crystal & symmetry & case & theory & result \\
\hline
KTlGe$_2$Br$_6$ & R3 & - & DFT-HSE06 & ΔH$_f$ -0.98 eV atom⁻¹ \\
GeSiO$_4$ & Cmmm & under an applied pressure of 9 GPa & DFT-PBEsol & min. optical phonon freq. at Γ (imag. as negative) 157.8 cm⁻¹; isotropic average of the lattice thermal conductivity tensor at 300 K 63.83 W/mK; lattice thermal conductivity (κ$_{xx}$ + κ$_{yy}$ + κ$_{zz}$)/3 at 300 K with one isotope per element 67.60 W/mK \\